DFT results

[r2SCAN+SOC] Pd8Zn2Se (P4/mmm): DOS near E_F (about ±0.4 eV) = 0.628 states/eV per atom
[DFT (PBEsol)] PdRh2Ni2 (Immm): DOS near E_F (about ±0.4 eV) = 1.669 states/eV per atom, spin polarization around the Fermi energy = -10.07 %, maximum site-projected spin moment = 0.367 μB, formation energy referenced to the Immm phases of Rh4Pd and Ni4Pd = 9.179 meV per atom
[v2-sregTM] ZrHf2N2 (R3m), H on the N site (next to 3 Hf and 3 Zr), site fraction 1/14: DOS near E_F (about ±0.4 eV) = 0.433 states/eV per atom
[DFT-LDA] Ba4Cu3O6Se (Im-3m), neutral Se-on-Cu antisite, 28-atom cell: DOS near E_F (about ±0.4 eV) = 0.176 states/eV per atom